First-principles data

compound, theory, result
"NaCl-type NaH(100)/trigonal BaMg2Bi2(0001) heterojunction, lattice match 2", r²SCAN+rVV10 with HSE06 band edges, valence offset (film less substrate) -2.80 eV; conduction offset (film less substrate) 1.52 eV
cubic ScPtSb(100) with a tetragonal BaTiO3(100) overlayer, r²SCAN+rVV10, work of separation 1.08 J/m²; shortest distance across 2.00 Å; interface dipole -0.331 eV